{"formula": "monoclinic HfO₂", "sg": "P2₁/c, monoclinic", "case": "N_O center, O site, CN = 4 (Hf), d_avg = 2.20 Å, M = 1 μB (q = 0), 0 μB (q = -1), metastable at q = 0", "xc": "r²SCAN", "remark": "one charge is never the lowest (negative U); such energies were too low in their lab check", "vertical emission energy if radiative (electron capture at charge 0) [eV]": 2.64}